Calculated properties

With r2SCAN, we obtain for S migration by the interstitial mechanism in HfSiO4 in I41/amd (path: the lowest for long-range travel along one line, charge +2) (remark: not checked against measurements) a migration barrier of 1.55 eV, a migration volume (positive if pressure raises the barrier) of 2.7 Å³, a slope of the migration barrier with tensile biaxial strain in the (001) plane of -189 meV/%, a slope of the migration barrier with tensile strain under uniaxial stress along [100] (minimum over orientations) of -104 meV/% and a slope of the migration barrier with tensile strain under uniaxial stress along [100] (maximum over orientations) of -76 meV/%.
Calculations on diffusion of interstitial Zn in CoSi2 in Fm-3m with r2SCAN (remark: not checked against measurements) yield a migration barrier (in all three dimensions) of 2.86 eV and a solution energy at the highest saddle (against bulk Zn) of 4.38 eV.
Calculations on Au migration by the vacancy mechanism in MoC in P-6m2 (on Mo's site, paired with a vacancy of Mo) with PBEsol on r²SCAN geometries (remark: not checked against measurements; activation energies built on it missed their lab check) yield a migration barrier (within the (001) plane) of 3.69 eV, a upper bound on the migration barrier (in all three dimensions) of 4.11 eV and a top of the highest hop in which the guest moves (above the lowest guest-vacancy pair) of 3.10 eV.
Calculations on diffusion of interstitial Ni in ZrSi2 in Cmcm (c < a < b setting) with optB86b-vdW on r²SCAN geometries (remark: not checked against measurements) yield a migration barrier (within the (010) plane) of 3.02 eV, a upper bound on the migration barrier (in all three dimensions) of 4.21 eV and a solution energy at the highest saddle (against bulk Ni) of 2.07 eV.